Simulation summary

We ran MACE-MPA-0 (machine-learned potential) on Cd2HgZnSe2S2 in Pmm2 and found that its atomic volume is 26.7 Å³ per atom.